DFT results

At the DFT (PBEsol) level, Sc2HfPd3Ge3 (#38) shows a density of electronic states g(E) within roughly 0.4 eV on either side of the Fermi level of 0.551 states/eV per atom.
At the optB88-vdW level, yttrium-site lanthanum (LaY) (13-fold site) in MgY2 (#123) (substitution level 1/16) shows a density of electronic states g(E) within roughly 0.4 eV on either side of the Fermi level of 1.285 states/eV per atom.
According to hybrid DFT (HSE06), a neutral tin monovacancy (VSn) (4-fold site) in Pd2Sn4Sb (#166) (periodic cell with 28 atoms) has a density of electronic states g(E) within roughly 0.4 eV on either side of the Fermi level of 0.392 states/eV per atom.
According to SG4, CsCl-type RhIn (Pm-3m) has a density of electronic states g(E) within roughly 0.4 eV on either side of the Fermi level of 0.504 states/eV per atom.
According to DFT (r2SCAN), CoAl2 (#225) has a density of electronic states g(E) within roughly 0.4 eV on either side of the Fermi level of 0.578 states/eV per atom.
At the DFT (r2SCAN) level, platinum-site palladium (PdPt) (next to 4 Al, 4 Ni and 4 Pt) in Pt4Ni3Al2 (#12) (substitution level 1/16) shows a density of electronic states g(E) within roughly 0.4 eV on either side of the Fermi level of 0.964 states/eV per atom.
At the DFT (r2SCAN) level, neutral iron on the nickel site (FeNi) in FePt4Ni4 (#139) (periodic cell with 27 atoms) shows a density of electronic states g(E) within roughly 0.4 eV on either side of the Fermi level of 0.667 states/eV per atom, a spin polarization P close to the Fermi level of -50.04 %, a net μ_spin per cell of 26.35 μB and a largest single-site spin moment (m_max) of 3.362 μB.
At the DFT (PBEsol) level, TiCu4ZnAl2 (#123) shows a density of electronic states g(E) within roughly 0.4 eV on either side of the Fermi level of 0.402 states/eV per atom.
At the MS1 level, Si substituting for Ge (4-fold site) in Ca2Pd4SnGe3 (P-4m2) (1 in 12) shows a density of electronic states g(E) within roughly 0.4 eV on either side of the Fermi level of 0.468 states/eV per atom.
According to DFT (PBEsol), Mg14InSn (#123) has a density of electronic states g(E) within roughly 0.4 eV on either side of the Fermi level of 0.415 states/eV per atom.
At the MS-B86bl level, nitrogen-site sulfur (SN) (site 7 of 8) in Mo5Cr3N8 (#156) (dopant: S, 12.5%) shows a density of electronic states g(E) within roughly 0.4 eV on either side of the Fermi level of 0.588 states/eV per atom.
According to GFN1-xTB (tight binding), Mo3SnS6Se2 (P3m1) has a density of electronic states g(E) within roughly 0.4 eV on either side of the Fermi level of 0.119 states/eV per atom.